Simulation summary

With DFT-PBEsol, we obtain for Rb2CdF2I2 in I4/mmm, tetragonal (-1% biaxial strain in the (001) plane) a strain energy of 1.162 meV/atom and an average in-plane stress (tensile positive) of -0.679 GPa. Calculations on anatase-type zirconium oxide (+1.2% biaxial strain in the (110) plane) with rigid-ion Morse (force field) yield a strain energy of 2.654 meV/atom and an average in-plane stress (tensile positive) of 2.477 GPa. Calculations on LiIn2SbTe2 in I-4m2, tetragonal (+0.75% biaxial strain in the (110) plane) with PET-OMAD-S (machine-learned potential) yield a strain energy of 0.426 meV/atom and an average in-plane stress (tensile positive) of 0.276 GPa. With r2SCAN+D3(BJ)-ATM, we obtain for cubic boron monophosphide (+1% uniaxial strain along [110]) a strain energy of 1.436 meV/atom and an axial stress under uniaxial loading (tensile positive) of 3.947 GPa.